1. La2ZrS5 (#62), La/Zr site exchange, charge: 0: r2SCAN meta-GGA swap energy ΔE_swap for two nearby atoms 1.75 eV